{"formula": "LuCa3NP2", "sg": "Immm", "xc": "PBEsol", "incompressibility [GPa]": 75}
{"formula": "CuYTe2", "sg": "P-3m1", "xc": "PBEsol", "incompressibility [GPa]": 63}